Q: What does DFT-LDA give for Cd2 Pb1 Se4 Zn1 (Cm, no. 8) (remark: doubtful: it includes the strain energy of another functional's geometry)?
A: The energy relative to the Pm order with 62% unlike pairs is -4.052 meV/atom.

Q: What does GGA-PBEsol give for MgGeP2 (I-42d) (+2% biaxial strain in the (001) plane)?
A: The volume is 22 Å³ per atom.

Q: What does rVV10 give for F4 O2 Os1 (P6<sub>1</sub>, no. 169) ((0001) in-plane biaxial strain of +0.5%)?
A: The energy relative to the unstrained cell is 0.079 meV/atom and the mean in-plane stress, positive in tension is 0.206 GPa.

Q: What does r²SCAN+D3(BJ) give for 1T-ZrTe<sub>2</sub> (P-3m1, no. 164) (ε_[11-20] = +2%, uniaxial)?
A: The volume is 31 Å³ per atom.